Simulation summary

| Formula | Space group | Case | Theory | Result |
|---|---|---|---|---|
| Ca2AlTaN4 | I-4 | - | HSE | V/N 14.4 Å³/atom |
| Lu2ZrN3 | I4/mmm | - | r²SCAN | ΔHf -2.04 eV atom⁻¹ |
| Nb3Ir4In2Sb3 | P-43m | (100) surface | r2SCAN+rVV10 | surface formation energy 2.14 J/m2 |
| CuHg2ScTe4 | I-42m | - | a learned potential, on a structure that the potential relaxed and DFT didn't | V_MLIP (MLIP-relaxed geometry, not DFT-relaxed) 31.69 Å³/atom; MLIP formation energy (MLIP-relaxed structure, no DFT relaxation) -0.461 eV atom⁻¹; energy relative to competing phases from a machine-learning potential, on a geometry optimized with the potential but not with DFT 104 meV/atom |